DFT results

InAl₂SbAs₂ (Imm2)
functional: PET-OMat-S (machine-learned potential)
Hill shear modulus: 28.34 GPa
Young's modulus (Voigt–Reuss–Hill average): 72.43 GPa
VRH Poisson's ratio: 0.278
empirical-model Hv: 4.280 GPa
longitudinal acoustic velocity (polycrystalline average): 4.559 km/s
polycrystalline transverse sound velocity: 2.529 km/s

Sc₂Hf₃C₄P (R3m)
functional: PW91
remark: doubtful: it includes the strain energy of another functional's geometry
formation energy: -0.90 eV atom⁻¹